r2SCAN+D3(BJ) gives a free-standing 2D crystal of In4TeSeS2 (remark: doubtful) a valence band maximum below the vacuum level of 5.86 eV. r2SCAN meta-GGA predicts that a free-standing 2D crystal of WSTe (remark: doubtful) has a valence band maximum below the vacuum level of 4.46 eV. rev-vdW-DF2 predicts that a free-standing 2D crystal of Hf3S5Se has a valence band maximum below the vacuum level of 6.46 eV. DFT-LDA predicts that a sheet of InGaSe3 (remark: doubtful) has a valence band maximum below the vacuum level of 6.38 eV. DFT (PBE) predicts that a free-standing 2D crystal of HfTi3Se6S2 (on the lattice of HfSn3Se6S2) has a valence band maximum below the vacuum level of 5.69 eV. DFT (PBE) predicts that a free-standing 2D crystal of Sb2Se2Te (+1.5% biaxial strain in its plane) has a valence band maximum below the vacuum level of 5.60 eV. DFT (PBE) gives a sheet of MnBiSbTe4 (+3.6% biaxial strain in its plane) a valence band maximum below the vacuum level of 4.81 eV. RPBE gives a free-standing 2D crystal of ScSbSe2Te (+0.5% biaxial strain in its plane) (remark: doubtful) a valence band maximum below the vacuum level of 6.03 eV. HSE06 hybrid DFT gives a free-standing 2D crystal of SnPtS4 (+3% uniaxial strain along a shortest lattice vector, other dimensions held) a valence band maximum below the vacuum level of 6.94 eV. DFT (PBEsol) predicts that a sheet of Bi3SbS6 (remark: doubtful) has a valence band maximum below the vacuum level of 6.14 eV. HSEsol predicts that a free-standing 2D crystal of Y2Sb4Te9 (on the lattice of Bi2Sb4Te9) has a valence band maximum below the vacuum level of 5.51 eV. DFT (PBEsol) gives a free-standing 2D crystal of In2Ga2SSe3 (+2.4% biaxial strain in its plane) (remark: doubtful) a valence band maximum below the vacuum level of 5.81 eV. PBE0@PBE predicts that a free-standing 2D crystal of PtPdS4 (+1.5% biaxial strain in its plane) has a valence band maximum below the vacuum level of 7.15 eV. r2SCAN meta-GGA gives a free-standing 2D crystal of ordered W0.5Mo0.5S2 (+1% biaxial strain in its plane) a valence band maximum below the vacuum level of 5.94 eV. AM05 predicts that a sheet of Sb6STe8 (+2.4% biaxial strain in its plane) has a valence band maximum below the vacuum level of 5.11 eV. DFT-LDA gives a free-standing 2D crystal of Cs2Se a valence band maximum below the vacuum level of 2.43 eV.